First-principles data

Within r²SCAN, magnesium on the vanadium site (Mg$_{V}$) in ZnV$_{2}$O$_{6}$ [C2] (site fraction 1/8) is found to have a calculated E$_{LUMO}$ − E$_{HOMO}$ of 0.096 eV.

A neutral Cu interstitial in CaInAlF6 [P312] (27-atom cell, from the pure elements) was studied in AM05 (remark: doubtful: it includes the strain energy of another functional's geometry), where its formation energy E$_{f}$ equals 3.23 eV.

Within LDA, a neutral In-on-Ga antisite (site 4 of 7) in InGa7TeSe7 [P3m1] (48-atom cell, from the pure elements) (remark: doubtful: it includes the strain energy of another functional's geometry) is found to have a formation energy E$_{f}$ of 0.00 eV.

Within PET-OMAD-S (machine-learned potential), BaSr [P$\bar{3}$m1] is found to have an E$_{form}$ of 0.01 eV/atom.

The (11$\bar{2}$0) face of K$_{4}$MgCdSn$_{2}$ [P$\bar{6}$m2] (10.4 Å thin film) was studied in HSE12s, where its ionization energy equals 2.95 eV.

The (010) face of CaCuIn$_{2}$ [Cmcm] (5.3 Å thin film) was studied in PBEsol, where its workfunction equals 3.16 eV.

Within r2SCAN+D3(BJ)-ATM, Sc$_{3}$Cu [Pnma] is found to have an E$_{form}$ of -0.16 eV/atom.

Within PBEsol, ScNbCo$_{2}$Sb$_{2}$ [Pmn2$_{1}$] is found to have a θ$_{D}$ from elastic constants of 415.0 K.

The (10$\bar{1}$0) face of Mg$_{6}$RhBi$_{2}$ [P$\bar{6}$2m] (7.0 Å thin film) was studied in r2SCAN+SOC, where its mean density of states in a window of roughly ±0.2 eV centred on E$_{F}$ equals 0.272 states/eV per atom.

BaSrZrS$_{2}$Te$_{2}$ [Cmcm] was studied in r²SCAN, where its atomic volume equals 31.0 Å³ per atom.

Within MACE-MPA-0 (machine-learned potential), V$_{5}$MoFe$_{4}$ [P4/mmm] is found to have a B$_{0}$ of 201 GPa.

Within r²SCAN, the (11$\bar{2}$0) face of Sr$_{2}$IrZn [R3m] (19.5 Å thin film) is found to have a mean nearest-neighbour distance of 2.779 angstrom, a slab thickness d between the centres of the outermost atoms of 17.46 angstrom and a shortest interatomic distance of 2.415 angstrom.

Vanadium on the tin site (next to 2 S and 4 Te) in TiSn$_{3}$S$_{4}$Te$_{4}$ [C2] (site fraction 1/6) was studied in MACE-MPA-0 (machine-learned potential), where its ΔE$_{sub}$ equals -0.95 eV.

Ni substituting for Al (next to 6 Al and 6 Zn) in Zn2Al3 [P-3m1] (1 in 21) was studied in HSE06, where its mean density of states in a window of roughly ±0.4 eV centred on E$_{F}$ equals 0.348 states/eV per atom.

The (11-20) surface of Ti3InS6 [R-3] (11.6 Å film) was studied in PBEsol, where its mean density of states in a window of roughly ±0.2 eV centred on E$_{F}$ equals 0.352 states/eV per atom.

Within HSE06, SrY$_{4}$Se$_{5}$ [R$\bar{3}$m] is found to have a mean density of states in a window of roughly ±0.4 eV centred on E$_{F}$ of 0.350 states/eV per atom.